DFT results

Within HSE06@PBE, the (110) surface of MgZnO2 (P4/mmm) (4.2 Å film) is found to have an ionization potential of 5.9 eV.